First-principles data

When VSr₂O₄Cl (Pbcm, no. 57) is calculated with r²SCAN, the enthalpy of formation is -3.12 eV/atom. When Dy₃Se₄O₁₂F (P6₃mc, no. 186) is calculated with r²SCAN (remark: has imaginary modes), the static dielectric constant is 7.4. We ran r²SCAN on Mg₂Te₃O₈ (C2/c, no. 15) (at 600 K) and found that its κ_lat is 1.8 W/(m K), its isotopically pure lattice thermal conductivity is 1.8 W/(m K), its phonon thermal conductivity κph in grains of size 100 nm is 1.6 W/(m K), its lattice contribution to the thermal diffusivity is 0.70 mm²/s, its volumetric heat capacity at constant volume is 2.62 MJ/(m³ K) and its anharmonic linewidth/frequency (heat-capacity-weighted, %) is 5.2. When HfBaSe₃ (P-1, no. 2) is calculated with r2SCAN+rVV10 (remark: without LO-TO splitting), the highest optical phonon frequency at Γ is 236 cm⁻¹. When Ca₂Si₅N₈ (Cc, no. 9) (at 300 K) is calculated with r²SCAN, the size of cubic forces relative to harmonic forces in per cent for classical thermal motion is 12, the four-phonon percentage of the total scattering rate of heat-carrying phonons is 9 and the percentage of κ_lat carried by phonon coherences is 11. We ran r²SCAN on Sc₂Se₂S (Immm, no. 71) (at 600 K) and found that its frequency at 50% cumulative lattice thermal conductivity is 64 cm⁻¹ and its frequency at 90% cumulative lattice thermal conductivity is 167 cm⁻¹. When AgYOS (Pcca, no. 54) is calculated with r²SCAN (remark: has imaginary modes), the most negative phonon frequency is -11 cm⁻¹ and the phonon cutoff frequency is 613 cm⁻¹. When Cu3TeS3Cl (R3m) is calculated with HSE06, the clamped-ion dielectric permittivity ε(∞) is 7.00, the optical index n is 2.65, the birefringence is 0.318, the below-gap reflectance is 0.204 and the electronic polarizability is 25.5 Å³ per formula unit.